DFT results

Sr2NiI [P21/m]
functional: PET-OMat-S (machine-learned potential)
lowest optical phonon at the zone centre (negative if imaginary): 35.71 cm⁻¹